Relaxed structures from a DFT study of an extra Cl atom in amorphous W2C

They can include metastable forms, forms that only their symmetry keeps from distorting, and reference structures, such as a clean host or a free molecule. Many lattices were held, and may come from another functional. Learned potentials proposed many of the starting structures, and made any amorphous part.

A cell of the glass with one added Cl atom (36 C, 1 Cl and 72 W atoms), relaxed in r2SCAN:
109
Lattice="10.9938 0.3167 0.0401 0.3125 11.2104 0.1088 0.0412 0.1099 11.1467" pbc="T T T"
C 1.752 2.712 0.084
C 5.293 8.752 0.289
W 10.4 5.12 0.447
C 8.642 10.704 0.521
W 4.315 6.769 0.635
W 10.547 9.669 0.632
C 5.508 2.658 0.827
C 9.501 3.155 0.791
W 8.4 7.03 0.823
W 1.231 0.245 0.863
W 6.558 0.529 1.028
W 3.579 1.982 1.002
W 2.361 4.643 0.996
C 6.378 6.155 1.239
C 1.59 9.399 1.239
W 9.502 1.116 1.29
W 7.426 3.129 1.313
W 1.753 7.31 1.41
W 3.662 9.561 1.69
W 5.036 4.458 1.808
C 4.916 11.321 1.888
W 0.899 2.6 2.07
W 6.073 8.079 2.225
C 9.556 5.744 2.265
W 8.318 9.687 2.268
C 3.721 7.7 2.509
C 8.015 7.595 2.826
W 10.215 7.785 2.782
W 9.414 3.754 2.942
W 0.656 5.15 2.914
W 5.415 1.951 3.037
W 7.213 5.532 3.035
W 2.86 0.455 3.153
W 1.1 9.552 3.259
W 7.91 1.118 3.43
W 3.276 6.045 3.533
W 10.753 1.044 3.637
W 5.887 10.526 3.714
C 7.224 3.171 3.757
W 3.086 3.264 3.8
C 5.144 5.13 3.837
C 1.529 1.796 4.075
C 8.055 10.268 4.229
C 5.708 8.492 4.403
W 3.561 8.797 4.387
C 1.702 4.996 4.618
W 7.79 8.236 4.679
C 9.993 7.743 4.757
C 9.235 0.763 5.054
W 0.517 3.225 5.142
Cl 9.543 4.985 5.085
W 1.037 7.113 5.051
W 10.196 9.834 5.11
W 5.742 3.63 5.288
W 5.685 6.501 5.338
W 8.712 2.777 5.397
W 4.305 0.914 5.519
C 1.76 9.028 5.501
W 1.867 11.122 5.546
C 3.656 2.93 5.838
W 7.646 11.343 6.042
C 7.584 6.732 6.169
W 2.847 4.839 6.3
W 5.414 9.404 6.413
C 5.952 1.584 6.572
W 9.5 7.326 6.651
W 3.206 7.549 6.775
W 10.023 0.801 6.951
C 7.367 9.591 7.076
W 1.944 2.083 7.231
C 1.12 4.091 7.191
W 7.51 5.015 7.348
C 5.184 7.543 7.31
W 0.962 9.082 7.469
C 1.446 11.252 7.552
W 7.507 2.329 7.72
W 10.211 3.647 7.746
W 0.761 6.165 7.654
W 4.608 2.819 7.752
W 5.012 5.534 7.918
W 3.562 10.711 8.018
W 7.12 7.776 8.106
W 9.173 9.799 8.059
C 10.4 8.084 8.339
C 2.844 8.667 8.498
W 6.496 10.8 8.644
C 9.586 1.981 8.719
C 4.569 0.86 8.859
C 6.304 3.879 8.945
W 9.258 6.204 9.159
W 1.619 4.05 9.33
W 4.773 8.439 9.327
W 0.631 11.128 9.438
C 10.405 4.523 9.623
W 8.541 0.521 9.749
W 2.832 1.708 9.663
W 2.551 6.632 9.65
C 4.687 6.275 9.821
W 5.958 1.98 10.02
W 8.413 3.631 10.006
C 7.698 7.435 10.04
W 4.325 4.193 10.274
W 10.996 7.81 10.264
W 2.241 9.413 10.343
W 10.899 2.581 10.441
W 6.687 5.583 10.352
W 7.296 9.406 10.702
W 4.75 10.853 10.783
C 1.157 5.975 11.019

A cell of the glass after its guest was taken out (36 C and 72 W atoms), relaxed in r2SCAN:
108
Lattice="10.9938 0.3167 0.0401 0.3125 11.2104 0.1088 0.0412 0.1099 11.1467" pbc="T T T"
C 1.75 2.725 0.071
C 5.297 8.741 0.309
W 10.353 5.118 0.465
C 8.644 10.698 0.512
W 4.328 6.735 0.651
W 10.553 9.672 0.661
C 5.482 2.688 0.773
C 9.489 3.149 0.77
W 8.402 6.997 0.833
W 1.224 0.26 0.87
W 6.576 0.529 1.014
W 3.558 1.969 0.998
W 2.361 4.661 0.979
W 9.526 1.111 1.286
W 7.418 3.109 1.281
C 6.413 6.116 1.27
C 1.6 9.419 1.261
W 1.776 7.342 1.433
W 3.677 9.579 1.724
W 5.049 4.447 1.825
C 4.915 11.336 1.893
W 0.92 2.6 2.083
W 6.071 8.051 2.242
W 8.315 9.698 2.278
C 9.55 5.728 2.387
C 3.737 7.696 2.497
C 8.027 7.606 2.819
W 10.228 7.803 2.778
W 9.454 3.737 2.942
W 0.633 5.161 2.922
W 5.417 1.939 3.005
W 7.248 5.519 3.11
W 2.837 0.5 3.166
W 1.096 9.56 3.274
W 7.93 1.107 3.409
W 3.306 6.042 3.549
W 10.767 1.088 3.716
C 7.257 3.174 3.666
W 5.901 10.524 3.713
W 3.13 3.286 3.785
C 5.148 5.088 3.883
C 1.52 1.866 4.162
C 8.073 10.265 4.257
C 5.705 8.503 4.406
W 3.542 8.746 4.391
C 1.754 5.016 4.592
W 7.796 8.197 4.681
C 9.987 7.703 4.755
C 9.16 0.935 5.078
W 0.436 3.367 5.056
W 1.008 7.061 5.073
W 10.131 9.831 5.093
W 5.796 3.556 5.26
W 5.669 6.521 5.335
W 8.702 2.973 5.354
W 4.3 0.926 5.506
C 1.751 8.983 5.518
W 1.869 11.07 5.558
C 3.645 2.925 5.847
C 7.63 6.625 6.076
W 7.628 11.369 6.051
W 2.838 4.819 6.315
W 5.395 9.402 6.403
C 5.94 1.598 6.582
W 9.507 7.294 6.654
W 3.19 7.551 6.798
W 10.037 0.843 6.909
C 7.355 9.595 7.051
W 1.933 2.068 7.204
C 1.097 4.062 7.156
W 7.544 5.023 7.344
C 5.188 7.535 7.308
W 0.967 9.073 7.495
W 10.128 3.739 7.638
C 1.434 11.248 7.56
W 7.512 2.329 7.732
W 0.747 6.131 7.663
W 4.591 2.812 7.757
W 4.992 5.53 7.919
W 9.177 9.817 8.005
W 3.578 10.687 8.014
W 7.127 7.781 8.077
C 10.381 8.074 8.353
C 2.857 8.655 8.531
C 9.584 2.023 8.669
W 6.503 10.774 8.653
C 4.572 0.841 8.855
C 6.304 3.885 8.915
W 9.254 6.208 9.171
W 1.629 4.019 9.294
W 4.795 8.405 9.353
W 0.587 11.108 9.44
C 10.436 4.54 9.6
W 8.561 0.527 9.74
W 2.831 1.678 9.656
W 2.542 6.615 9.672
C 4.684 6.243 9.829
W 5.964 1.974 9.998
W 8.435 3.618 9.969
C 7.685 7.42 10.039
W 4.325 4.166 10.315
W 10.999 7.824 10.278
W 10.895 2.576 10.419
W 6.696 5.561 10.352
W 2.253 9.427 10.358
W 7.3 9.386 10.704
W 4.766 10.843 10.792
C 1.129 6.012 11.084

A cell of the glass after its guest was taken out (36 C and 72 W atoms), relaxed in r2SCAN:
108
Lattice="10.9938 0.3167 0.0401 0.3125 11.2104 0.1088 0.0412 0.1099 11.1467" pbc="T T T"
C 1.761 2.622 0.137
C 5.31 8.764 0.32
W 10.39 5.167 0.493
C 8.648 10.694 0.511
W 4.318 6.79 0.616
W 10.56 9.665 0.638
C 9.533 3.186 0.788
W 8.365 6.959 0.849
W 1.25 0.28 0.881
W 6.578 0.511 1.043
W 3.621 1.994 1.025
W 2.387 4.647 1.009
C 5.587 2.522 1.052
C 1.594 9.402 1.24
W 9.53 1.123 1.253
W 7.469 3.123 1.345
C 6.363 6.081 1.299
W 1.734 7.289 1.361
W 3.666 9.565 1.706
W 5.079 4.42 1.786
C 4.911 11.304 1.913
W 0.973 2.584 2.14
W 6.045 8.011 2.259
W 8.34 9.685 2.28
C 9.549 5.717 2.423
C 3.678 7.691 2.483
C 8.021 7.63 2.799
W 10.222 7.771 2.8
W 9.496 3.719 2.963
W 0.642 5.148 2.953
W 5.436 1.912 3.14
W 2.86 0.479 3.181
W 7.346 5.458 3.23
W 1.091 9.554 3.248
W 7.976 1.079 3.406
W 3.308 6.04 3.546
W 10.784 1.096 3.731
W 5.936 10.503 3.724
C 7.218 3.099 3.751
W 3.147 3.279 3.816
C 5.142 5.029 3.82
C 1.544 1.854 4.213
C 8.108 10.261 4.254
C 5.691 8.505 4.407
W 3.551 8.76 4.379
C 1.79 4.991 4.62
W 7.778 8.171 4.671
C 9.98 7.769 4.798
C 9.152 0.999 5.095
W 0.456 3.379 5.101
W 0.987 7.076 5.073
W 10.174 9.837 5.09
W 5.694 3.575 5.33
C 7.665 6.107 5.345
W 5.541 6.531 5.284
W 8.678 3.035 5.355
C 1.751 8.984 5.498
W 4.294 0.919 5.569
W 1.878 11.061 5.567
C 3.605 2.904 5.911
W 7.651 11.346 6.056
W 2.867 4.839 6.344
W 5.435 9.409 6.411
C 5.974 1.56 6.62
W 9.311 7.093 6.607
W 3.191 7.569 6.799
W 10.032 0.872 6.906
C 7.371 9.589 7.08
W 1.916 2.088 7.234
C 1.136 4.098 7.226
W 7.594 5.059 7.154
C 5.222 7.562 7.273
W 0.95 9.071 7.479
W 0.682 6.19 7.573
C 1.423 11.266 7.559
W 7.54 2.34 7.746
W 10.141 3.77 7.656
W 4.655 2.817 7.773
W 5.108 5.564 7.861
W 9.184 9.845 8.019
W 3.559 10.747 8.046
W 7.103 7.829 8.167
C 10.282 8.043 8.247
C 2.878 8.703 8.507
C 9.61 2.034 8.691
W 6.519 10.878 8.657
C 6.392 3.902 8.781
C 4.585 0.902 8.922
W 9.242 6.228 9.204
W 1.511 4.144 9.369
W 4.802 8.464 9.356
W 0.583 11.106 9.426
W 2.83 1.762 9.637
C 10.338 4.527 9.639
W 2.534 6.688 9.564
W 8.573 0.515 9.736
C 4.675 6.304 9.778
W 8.41 3.627 9.987
W 5.887 2.126 10.111
C 7.642 7.37 10.09
W 4.11 4.311 10.179
W 11.005 7.846 10.172
W 10.9 2.584 10.419
W 6.644 5.497 10.375
W 2.28 9.457 10.359
W 7.316 9.393 10.704
W 4.787 10.883 10.806
C 1.149 5.964 10.949

A cell of the glass after its guest was taken out (36 C and 72 W atoms), relaxed in r2SCAN:
108
Lattice="10.9938 0.3167 0.0401 0.3125 11.2104 0.1088 0.0412 0.1099 11.1467" pbc="T T T"
C 1.733 2.706 0.107
C 5.309 8.759 0.283
C 8.658 10.71 0.535
W 10.294 5.269 0.568
W 4.305 6.825 0.607
W 10.549 9.661 0.638
C 9.581 3.232 0.837
W 8.36 7.047 0.777
W 1.23 0.236 0.896
W 3.598 2.028 1.018
C 5.578 2.53 1.015
W 2.365 4.678 0.977
W 6.588 0.521 1.054
C 6.369 6.142 1.241
C 1.579 9.384 1.24
W 9.548 1.14 1.271
W 7.467 3.141 1.352
W 1.691 7.285 1.366
W 3.652 9.573 1.696
W 5.078 4.437 1.762
C 4.906 11.318 1.894
W 0.916 2.606 2.093
W 6.052 8.059 2.28
W 8.342 9.692 2.297
C 3.679 7.717 2.49
C 8.03 7.631 2.772
C 9.574 5.682 2.905
W 10.213 7.735 2.89
W 9.448 3.669 3.019
W 0.714 5.118 3.022
W 5.421 1.942 3.12
W 7.279 5.622 3.109
W 2.86 0.481 3.161
W 1.112 9.52 3.268
W 7.991 1.064 3.443
W 3.359 6.053 3.501
W 10.818 1.08 3.702
W 5.926 10.519 3.697
C 7.164 2.988 3.836
W 3.155 3.261 3.836
C 5.204 5.084 3.81
C 1.552 1.868 4.148
C 8.076 10.228 4.279
C 5.73 8.52 4.42
W 3.569 8.79 4.377
C 1.907 4.983 4.639
W 7.849 8.122 4.73
W 1.035 7.087 5.037
C 9.97 7.84 5.027
C 9.219 0.934 5.111
W 9.493 5.81 5.12
W 10.18 9.879 5.057
W 0.517 3.372 5.178
W 5.718 3.663 5.342
W 5.666 6.542 5.29
W 8.647 3.01 5.391
C 1.76 9.006 5.498
W 4.288 0.906 5.575
W 1.906 11.086 5.577
C 3.641 2.933 5.896
W 7.674 11.369 6.057
C 7.725 6.646 6.155
W 2.841 4.841 6.402
W 5.443 9.421 6.403
C 5.947 1.533 6.644
W 3.199 7.579 6.764
W 10.075 0.966 6.924
C 7.45 9.597 7.043
W 1.866 2.078 7.297
C 1.121 4.1 7.25
W 7.57 4.988 7.264
C 5.24 7.555 7.252
W 0.81 8.939 7.445
W 0.505 6.186 7.513
C 1.426 11.208 7.554
W 10.13 3.81 7.678
W 7.499 2.316 7.764
W 4.615 2.804 7.777
W 5.068 5.568 7.887
W 7.22 7.799 8.01
W 9.205 9.942 8.1
W 3.543 10.723 8.087
C 10.108 8.038 8.167
C 2.899 8.663 8.499
W 6.498 10.864 8.61
C 9.513 2.112 8.712
C 4.552 0.883 8.921
C 6.322 3.888 8.879
W 9.289 6.257 9.103
W 4.887 8.386 9.306
W 1.458 4.183 9.407
W 0.684 11.074 9.425
W 2.489 6.689 9.49
W 2.801 1.762 9.664
C 10.329 4.542 9.718
W 8.553 0.592 9.787
C 4.621 6.307 9.781
W 8.396 3.67 10.01
C 7.664 7.426 9.998
W 5.887 2.055 10.09
W 10.971 7.908 10.143
W 4.13 4.297 10.183
W 10.87 2.525 10.416
W 6.635 5.57 10.354
W 2.327 9.403 10.354
W 7.332 9.43 10.671
W 4.8 10.876 10.803
C 1.099 5.993 10.934

A cell of the glass after its guest was taken out (36 C and 72 W atoms), relaxed in r2SCAN:
108
Lattice="10.9938 0.3167 0.0401 0.3125 11.2104 0.1088 0.0412 0.1099 11.1467" pbc="T T T"
C 1.72 2.712 0.121
C 5.334 8.78 0.34
W 10.327 5.212 0.534
W 4.31 6.848 0.642
C 8.659 10.727 0.558
W 10.538 9.659 0.666
C 5.477 2.732 0.796
C 9.445 3.212 0.753
W 1.212 0.268 0.9
W 8.363 7.006 0.922
W 6.583 0.542 1.034
W 3.57 1.997 1.02
W 2.335 4.681 0.995
W 9.534 1.134 1.28
W 7.42 3.112 1.326
C 6.338 6.168 1.307
W 1.699 7.307 1.35
C 1.577 9.41 1.253
W 3.661 9.601 1.667
C 4.609 0.152 1.788
W 5.01 4.486 1.79
W 0.946 2.604 2.134
W 8.307 9.672 2.315
W 6.021 8.046 2.383
C 3.642 7.754 2.498
C 9.53 5.73 2.664
C 7.995 7.665 2.92
W 10.201 7.763 2.946
W 9.476 3.672 2.952
W 0.691 5.138 3.016
W 5.422 1.972 3.051
W 7.265 5.426 3.128
W 2.865 0.485 3.181
W 1.117 9.534 3.27
W 7.965 1.102 3.44
W 3.329 6.104 3.552
W 10.816 1.087 3.737
W 5.908 10.566 3.706
C 7.204 3.117 3.766
W 3.187 3.296 3.845
C 5.088 4.994 3.889
C 1.584 1.854 4.17
C 8.066 10.308 4.241
W 3.553 8.832 4.386
C 5.726 8.538 4.453
C 1.875 4.978 4.641
W 7.911 8.269 4.865
W 9.553 5.738 5.033
C 9.241 0.853 5.106
W 1.048 7.097 5.053
C 9.957 7.81 5.102
W 10.294 9.859 5.145
W 0.538 3.347 5.176
C 7.58 6.029 5.235
W 5.616 6.536 5.307
W 8.743 2.903 5.352
W 5.744 3.566 5.36
C 1.713 9.039 5.5
W 4.336 0.9 5.575
W 1.918 11.109 5.597
C 3.67 2.919 5.904
W 7.725 11.278 6.095
W 2.862 4.835 6.386
W 5.442 9.388 6.403
C 6.006 1.521 6.633
W 3.164 7.59 6.779
W 10.038 0.891 6.984
C 7.509 9.445 7.026
C 1.149 4.077 7.245
W 7.568 5.028 7.165
W 1.922 2.07 7.314
C 5.186 7.552 7.262
W 0.548 6.155 7.528
W 0.861 9.02 7.487
W 10.14 3.834 7.642
C 1.424 11.248 7.577
W 7.532 2.415 7.717
W 4.622 2.793 7.806
W 5.077 5.577 7.888
W 3.534 10.713 8.107
W 7.075 7.816 8.18
C 10.269 8.059 8.167
W 9.195 9.866 8.215
C 2.884 8.657 8.525
W 6.468 10.874 8.534
C 9.527 2.124 8.706
C 4.558 0.886 8.908
C 6.31 3.951 8.904
W 9.253 6.31 8.993
W 1.508 4.165 9.389
W 4.85 8.435 9.401
W 2.502 6.666 9.523
W 0.666 11.129 9.469
C 10.344 4.609 9.649
W 2.814 1.764 9.684
W 8.548 0.617 9.786
C 4.615 6.287 9.802
W 5.966 2.022 10.043
W 8.386 3.742 9.962
C 7.741 7.447 10.103
W 10.967 7.877 10.187
W 4.262 4.248 10.274
W 10.845 2.607 10.43
W 6.65 5.646 10.372
W 2.241 9.395 10.35
W 7.356 9.442 10.698
W 4.816 10.874 10.788
C 1.11 5.977 10.94

A cell of the glass with one added Cl atom (36 C, 1 Cl and 72 W atoms), relaxed in r2SCAN:
109
Lattice="10.9938 0.3167 0.0401 0.3125 11.2104 0.1088 0.0412 0.1099 11.1467" pbc="T T T"
C 1.818 2.778 0.107
C 5.304 8.797 0.339
W 10.415 5.136 0.561
W 4.299 6.854 0.633
W 10.526 9.636 0.647
C 8.631 10.68 0.58
C 9.491 3.137 0.793
W 1.279 0.259 0.895
W 3.621 2.03 1.018
W 8.355 7.018 0.966
W 6.571 0.521 1.072
C 5.595 2.534 1.057
W 2.401 4.7 1.06
C 1.557 9.406 1.231
W 9.594 1.086 1.331
C 6.32 6.164 1.303
W 7.483 3.135 1.363
W 1.687 7.313 1.397
W 3.643 9.57 1.661
W 5.079 4.433 1.773
C 4.899 11.323 1.893
W 0.975 2.633 2.118
W 8.294 9.641 2.314
W 5.981 8.01 2.406
C 9.529 5.763 2.461
C 3.624 7.749 2.506
W 9.498 3.717 2.993
C 7.951 7.665 2.98
W 10.182 7.783 2.99
W 5.435 1.947 3.141
W 0.653 5.198 3.052
W 7.327 5.465 3.115
W 2.884 0.489 3.159
W 1.081 9.567 3.25
W 7.984 1.077 3.412
W 3.37 6.106 3.573
W 10.829 1.147 3.72
W 5.887 10.529 3.676
C 7.214 3.068 3.792
W 3.207 3.33 3.836
C 5.114 4.977 3.848
C 1.631 1.882 4.129
C 8.022 10.313 4.23
W 3.538 8.853 4.381
C 5.703 8.552 4.475
C 1.903 4.997 4.639
W 7.916 8.323 4.95
C 9.215 0.902 5.07
W 0.571 3.334 5.112
W 1.074 7.133 5.059
W 10.301 9.945 5.148
W 9.549 5.836 5.172
C 7.55 6.057 5.194
C 9.967 7.892 5.159
W 8.718 2.953 5.338
W 5.582 6.568 5.297
W 5.757 3.605 5.357
C 1.713 9.107 5.481
W 1.946 11.165 5.546
W 4.352 0.967 5.58
C 3.687 2.961 5.924
W 7.693 11.305 6.053
W 2.898 4.896 6.39
W 5.401 9.445 6.402
C 6.029 1.53 6.68
W 3.148 7.617 6.806
W 10.173 1.059 6.854
C 7.435 9.487 7.023
W 7.587 5.012 7.127
W 1.994 2.124 7.222
C 1.184 4.085 7.2
C 9.576 5.717 7.204
C 5.192 7.594 7.274
C 1.183 0.177 7.476
W 0.555 6.095 7.493
W 1.008 9.341 7.464
W 10.248 3.745 7.682
W 7.595 2.388 7.753
W 4.694 2.83 7.8
W 5.117 5.613 7.897
W 9.107 10.29 8.114
W 3.575 10.788 8.079
W 7.061 7.884 8.202
Cl 10.033 8.216 8.183
C 2.839 8.744 8.507
W 6.46 10.958 8.546
C 9.62 2.042 8.76
C 6.403 3.944 8.84
C 4.578 0.956 8.966
W 9.138 6.151 9.218
W 1.537 4.214 9.335
W 4.791 8.486 9.372
W 2.484 6.746 9.526
W 0.546 11.243 9.455
W 2.822 1.787 9.66
C 10.4 4.539 9.702
C 4.611 6.342 9.798
W 8.453 0.691 9.91
W 8.425 3.676 10.011
W 5.908 2.156 10.137
C 7.685 7.419 10.137
W 4.068 4.35 10.203
W 10.923 7.706 10.33
W 2.194 9.474 10.338
W 6.6 5.562 10.415
W 10.937 2.658 10.503
W 7.278 9.425 10.731
W 4.786 10.92 10.803
C 1.174 5.954 10.999
